{"formula": "InGaZnO4 quenched into the amorphous state at 3 K ps⁻¹", "case": "O atom (bonded to 2 In and 1 Zn; 3.34 Å from the defect) at interstitial H (charge -1; as a hydroxyl; nearest metals Zn at 2.3 Å, Zn at 2.5 Å, In at 2.6 Å, In at 2.6 Å and Ga at 3.0 Å)", "xc": "r²SCAN", "remark": "such values missed their lab check; a learned potential made the glass; it may ionize in a larger cell; metals trap two of the electrons, and in HSE06 such forms are almost never as stable as charge +1", "C_Q(¹⁷O) [MHz]": 4.78, "asymmetry parameter η of the electric field gradient tensor": 0.35}